Calculated properties

gaseous InH3(C2H4)⁻ (doublet, anion of: (ethylene)trihydridoindium) was studied in ωB97X-D3(BJ), where its Hirshfeld spin population on the ethylene ligand equals 0.85.